Simulation summary

cubic Si (Fd-3m), interstitial Zr at the Frank partial of vacancy type, Burgers vector 1/3⟨111⟩, line along ⟨110⟩, fault plane (111), core structure: 5/7 ring, with every atom fourfold, one defect per 15.4 Å of line; HSE06 on r2SCAN geometries (remark: the same calculation in r2SCAN missed its lab check); Eb to the dislocation (Eb > 0 attractive), EF at midgap, q_core = 0, q_bulk = +1: 1.78 eV; segregation energy to the dislocation for charge state +1, sign chosen so that positive means attraction: 1.55 eV; segregation energy to the dislocation for charge state 0, sign chosen so that positive means attraction: 2.15 eV
cubic Ta (Im-3m), Mo replacing Ta at a ⟨100⟩ dislocation of edge character, Burgers vector b = ⟨100⟩, ξ = ⟨011⟩, glide on (011), linear defect density of 1 per 9.3 Å; RPBE on PBEsol geometries (remark: the same calculation in r2SCAN missed its lab check); Eb to the dislocation, positive if attractive: 0.21 eV
GaAs (F-43m), interstitial H at the Ga core of the Frank partial of vacancy type, Burgers vector 1/3⟨111⟩, line along ⟨110⟩, fault plane (111), lowest core structure found, one defect per 16.0 Å of line; r2SCAN (remark: this method missed its lab check in Si; includes the potential of a charged line, which depends on the cell); segregation energy to the dislocation with EF at VBM + 0.09 eV, sign chosen so that positive means attraction: 1.33 eV; segregation energy to the dislocation with EF at VBM + 0.85 eV, sign chosen so that positive means attraction: 1.61 eV
cubic SiC (F-43m), V_C defect at the 90° Shockley partial with Si core, Burgers vector 1/6⟨112⟩, line along ⟨110⟩, glide plane (111), core structure: glide set, with the double-period reconstruction, one defect per 12.3 Å of line; dielectric-dependent r2SCAN hybrid on r2SCAN geometries (remark: the same calculation in r2SCAN missed its lab check in Si); segregation energy to the dislocation for charge state +2, sign chosen so that positive means attraction: 1.36 eV
cubic C (Fd-3m), Si substituting for C at the Lomer dislocation, Burgers vector 1/2⟨110⟩, line along ⟨110⟩, glide plane (001), core structure: 5/7 ring, one defect per 10.1 Å of line; r2SCAN (remark: this method missed its lab check in Si; the crystal between the cell's cores is strongly sheared); segregation energy to the dislocation with EF at VBM + 0.05 eV, sign chosen so that positive means attraction: 4.44 eV; segregation energy to the dislocation with EF at VBM + 3.5 eV, sign chosen so that positive means attraction: 4.44 eV
cubic InP (F-43m), Si_P substitutional defect at a 30° Shockley partial with In core, Burgers vector 1/6⟨112⟩, line along ⟨110⟩, glide plane (111), core structure: glide set, with its core atoms paired along the line, one defect per 16.7 Å of line; dielectric-dependent r2SCAN hybrid on r2SCAN geometries (remark: the same calculation in r2SCAN missed its lab check in Si; includes the potential of a charged line, which depends on the cell); E_bind to the dislocation, positive when bound, EF at 65% of Eg from the valence band maximum, q_core = +1 and q_bulk = -1: 0.36 eV
cubic Ge (Fd-3m), Te substituting for Ge at the Lomer dislocation, Burgers vector 1/2⟨110⟩, line along ⟨110⟩, glide plane (001), core structure: 5/7 ring, one defect per 16.1 Å of line; HSE06 on r2SCAN geometries (remark: the same calculation in r2SCAN missed its lab check in Si; an electronic state is unsure; the crystal between the cell's cores is strongly sheared); segregation energy to the dislocation with EF at VBM + 0.05 eV, sign chosen so that positive means attraction: 0.52 eV; segregation energy to the dislocation with EF at VBM + 0.14 eV, sign chosen so that positive means attraction: 0.61 eV
cubic GaSb (F-43m), Ga vacancy at the Ga-core 30° Shockley partial, Burgers vector 1/6⟨112⟩, line along ⟨110⟩, glide plane (111), core structure: glide set, with its core atoms paired along the line, one defect per 17.3 Å of line; r2SCAN (remark: this method missed its lab check in Si; includes the potential of a charged line, which depends on the cell); segregation energy to the dislocation with EF at VBM + 0.09 eV, sign chosen so that positive means attraction: 1.04 eV; segregation energy to the dislocation with EF at VBM + 0.36 eV, sign chosen so that positive means attraction: 0.68 eV
hexagonal AlN (P63mc), yttrium on the aluminum site at the undissociated basal-plane screw dislocation, Burgers vector 1/3⟨11-20⟩, line along ⟨11-20⟩, core structure: shuffle set, in the middle of a six-membered ring, one defect per 12.4 Å of line; r2SCAN (remark: this method missed its lab check in Si); segregation energy to the dislocation for charge state 0, sign chosen so that positive means attraction: 2.10 eV
AlSb (F-43m), C on Sb's site at the Al core of the 30° Shockley partial, Burgers vector 1/6⟨112⟩, line along ⟨110⟩, glide plane (111), core structure: glide set, with its core atoms paired along the line, one defect per 17.5 Å of line; r2SCAN (remark: this method missed its lab check in Si; includes the potential of a charged line, which depends on the cell); segregation energy to the dislocation for charge state -1, sign chosen so that positive means attraction: 0.31 eV
cubic GaP (F-43m), Li_i at the P core of the perfect 60° dislocation, Burgers vector 1/2⟨110⟩, line along ⟨110⟩, glide plane (111), core structure: glide set, with a 5/7 ring and a single period, one defect per 15.4 Å of line; r2SCAN (remark: this method missed its lab check in Si; includes the potential of a charged line, which depends on the cell); segregation energy to the dislocation for charge state +1, sign chosen so that positive means attraction: 0.78 eV